Zn2SSe in P3m1; r²SCAN; calculated VBM–CBM gap: 2.09 eV
WO3 in Pm-3m, -0.5% biaxial strain in the (001) plane; HSE06@PBE; calculated VBM–CBM gap: 2.21 eV [measured: unstrained WO3 (P21/c): band gap 2.8 eV (approximate)]
tausonite (O3SrTi); HSE; calculated VBM–CBM gap: 3.27 eV [measured: band gap 3.2 eV (298 K)]
NbO8TaY2 in No. 5, -1.5% uniaxial strain parallel to [010]; r²SCAN; calculated VBM–CBM gap: 4.15 eV